Calculated properties

r2SCAN molecular dynamics run on initially clean Cu(111) surface with O at a coverage of 6.1 × 10¹⁴ cm⁻², recoil ejection of CuO from the surface, outward normal recoil on the CuO moiety as a whole, bridging ligands shared with neighbours included, surface coordination 9 Cu-Cu/2 O-Cu, Cu 1.13 Å down from the highest atom, 0.66 nm² surface cell, 0 K, 7.654 eV, one trajectory finished: magnetic moment within the CuO's atomic spheres (at 125.3 fs) = 0.45 μB, magnetic moment within the CuO's atomic spheres (at 165.8 fs) = 0.79 μB